| compound | space group | theory | lowest optical phonon at the zone centre (negative if imaginary) [cm⁻¹] |
|---|---|---|---|
| AuPd4 | I4/mmm | PET-MAD-S 1.6 (machine-learned potential) | 66.75 |
| Hf3ZrC3N | #38 | PET-MAD-S 1.6 (machine-learned potential) | 106.6 |
| IrCuO4 | #109 | PET-OMat-S (machine-learned potential) | 126.3 |
| SrCuGa | P63/mmc | HSEsol | 69.66 |